{"compound": "Gd4Pt3Sb2", "space_group": "Amm2", "method": "GGA-PBE", "density [g/cm³]": 10.97, "energy above competing phases [meV/atom]": 122, "cohesive energy [eV/atom]": 5.15, "states at Fermi level [per eV per atom]": 0.79}
{"compound": "AuPS4", "space_group": "P-1, triclinic", "method": "GGA-PBE", "density [g/cm³]": 2.74, "energy above competing phases [meV/atom]": -58, "cohesive energy [eV/atom]": 3.32}
{"compound": "CsPdF5", "space_group": "P1, triclinic", "system": "NSP calculation", "method": "r²SCAN+rVV10", "density [g/cm³]": 4.74, "cohesive energy [eV/atom]": 3.44}
{"compound": "wurtzite copper monoiodide", "method": "r²SCAN+D3", "density [g/cm³]": 5.92, "energy above competing phases [meV/atom]": 11, "experimental value": "CuI (marshite, F-43m): density 5.67 g/cm³"}
{"compound": "KMnO2", "space_group": "C2/m, monoclinic", "method": "r²SCAN+U", "density [g/cm³]": 3.99, "energy above competing phases [meV/atom]": 25}
{"compound": "SiO2 (silicon(IV) oxide)", "space_group": "I-43m, cubic", "method": "r²SCAN", "density [g/cm³]": 1.77, "energy above competing phases [meV/atom]": 16, "cohesive energy [eV/atom]": 6.46, "experimental value": "SiO2 (phase not stated): cohesive energy 6.25 eV per atom (from heats of formation and atomization); SiO2 (γ-tridymite (orthorhombic)): density 2.26 g/cm³ (293 K)"}
{"compound": "V3Pt", "space_group": "P4/mmm, tetragonal", "system": "NSP calculation", "method": "r²SCAN", "density [g/cm³]": 10.55, "cohesive energy [eV/atom]": 5.25, "states at Fermi level [per eV per atom]": 1.116}
{"compound": "MnI2 (manganous iodide)", "space_group": "P4_2/nmc, tetragonal", "method": "r²SCAN+U+rVV10", "density [g/cm³]": 4.41, "energy above competing phases [meV/atom]": 57, "experimental value": "MnI2 (P-3m1): density 5 g/cm³ (given as specific gravity)"}
{"compound": "PbLuS2", "space_group": "R-3m", "method": "r²SCAN", "density [g/cm³]": 7.47, "cohesive energy [eV/atom]": 4.75, "states at Fermi level [per eV per atom]": 0.249}
{"compound": "KNiRuO4", "space_group": "P-1, triclinic", "method": "PBE+U", "density [g/cm³]": 4.29}
{"compound": "Zr3Ru", "space_group": "I-42m", "method": "r²SCAN", "density [g/cm³]": 7.57, "energy above competing phases [meV/atom]": 57, "cohesive energy [eV/atom]": 6.14, "states at Fermi level [per eV per atom]": 1.17}
{"compound": "KInI4", "space_group": "I41/amd", "method": "r²SCAN", "density [g/cm³]": 3.47, "energy above competing phases [meV/atom]": 34, "cohesive energy [eV/atom]": 2.38}
{"compound": "1:2 ordered perovskite barium magnesium tantalum oxide", "system": "NSP calculation", "method": "r²SCAN", "density [g/cm³]": 7.61, "cohesive energy [eV/atom]": 6.60, "experimental value": "Ba3MgTa2O9 (1:2 ordered hexagonal perovskite, P-3m1): density 7.636 g/cm³ (theoretical density from lattice parameters)"}
{"compound": "RbFe2Cl6", "space_group": "P312, trigonal", "method": "r²SCAN+U", "density [g/cm³]": 2.64}
{"compound": "tetragonal thallium monosulfide", "space_group": "I4/mcm, tetragonal", "method": "r²SCAN+rVV10", "density [g/cm³]": 7.61, "energy above competing phases [meV/atom]": -1, "cohesive energy [eV/atom]": 3.04, "experimental value": "density 7.61 g/cm³ (tetragonal)"}
{"compound": "Fe5(OH)3F7", "space_group": "P1, triclinic", "method": "r²SCAN+U", "density [g/cm³]": 4.03, "energy above competing phases [meV/atom]": -3}
{"compound": "RbNbO2S", "space_group": "P4mm, tetragonal", "method": "r²SCAN+rVV10", "density [g/cm³]": 4.12, "energy above competing phases [meV/atom]": 118, "cohesive energy [eV/atom]": 5.47}
{"compound": "cubic perovskite TiSnO3", "method": "r²SCAN+rVV10", "density [g/cm³]": 5.98, "energy above competing phases [meV/atom]": 194, "cohesive energy [eV/atom]": 5.81}
{"compound": "Hf2PdSi", "space_group": "Amm2", "method": "GGA-PBE", "density [g/cm³]": 11.11, "energy above competing phases [meV/atom]": 104, "cohesive energy [eV/atom]": 5.98, "states at Fermi level [per eV per atom]": 0.83}
{"compound": "SrNiF6", "space_group": "R-3m, rhombohedral", "method": "r²SCAN", "density [g/cm³]": 4.48, "energy above competing phases [meV/atom]": -153, "cohesive energy [eV/atom]": 4.21}
{"compound": "NiSeS", "space_group": "Pmn2_1, orthorhombic", "method": "r²SCAN", "density [g/cm³]": 5.49, "cohesive energy [eV/atom]": 3.73}
{"compound": "CdNi2TeO6", "space_group": "R3, rhombohedral", "method": "r²SCAN+U", "density [g/cm³]": 6.66, "energy above competing phases [meV/atom]": 8}
{"compound": "K2Au3Sb2", "space_group": "P3m1, trigonal", "method": "r²SCAN+rVV10", "density [g/cm³]": 6.52, "cohesive energy [eV/atom]": 3.01}
{"compound": "Mn2As2O7 (manganese(II) diarsenate)", "space_group": "C2, monoclinic", "method": "r²SCAN+U", "density [g/cm³]": 4.41, "energy above competing phases [meV/atom]": -14}